## ordered Zr₀.₅Ti₀.₅O₂ in #13
DFT (PBE) results
lowest optical phonon at the zone centre (negative if imaginary): 114.1 cm⁻¹

## AsNa₆PS₄Se₄ in #1, ε_biax = +1% in the (001) plane, all other strains zero
DFT (PBEsol) results
electron effective mass: 0.51 m_e

## AlCu₂Pt in #166
DFT (PBE) results
density: 10.83 g/cm³
mean distance to the nearest neighbour: 2.528 Å
lattice constant a: 4.219 Å
lattice constant c: 20.83 Å
mean distance from the Pt site to its 14 nearest neighbours: 2.783 Å

## CuS₂Zn in #187
DFT-LDA results
remark: doubtful: differences from other cells or methods may come from unequal k-meshes, smearings or other settings
largest spin moment on one atom: 0.002 μB

## ordered Hg₀.₅Zn₀.₅S₀.₂₅Te₀.₇₅ in #6
DFT (PBEsol) results
lattice constant a: 7.471 Å
lattice constant b: 4.319 Å
lattice constant c: 7.562 Å
density: 6.816 g/cm³
mean distance to the nearest neighbour: 2.570 Å
β of the conventional cell: 109.1 °

## Gd₂Ni₅Si₄ in #12
PBE+U results
magnetic moment: 1.33 μB/atom

## AlB2-type B₂Zr, -2.4% isotropic strain within the (0001) plane
PET-MAD-S 1.6 (machine-learned potential) results
lowest optical phonon at the zone centre (negative if imaginary): 436.2 cm⁻¹

## Cd₃Tl in #166
DFT (PBE) results
remark: doubtful
mean Fermi velocity: 10.13 10⁵ m/s